ZnInAsTe in R3m; HSEsol; net magnetic moment 0.00 μB/atom
NdBi₃O₄Cl₄ in Pmm2; HSE06; formation energy -1.74 eV/atom
(011) Ta₆Mo₅Co surface in Immm; r2SCAN; surface energy 3.19 J/m2
Cu7Te4 in P-3m1; r2SCAN+rVV10; density 7.50 g/cm³; energy above competing phases -8 meV/atom; cohesive energy 3.61 eV/atom; states at Fermi level 0.27 per eV per atom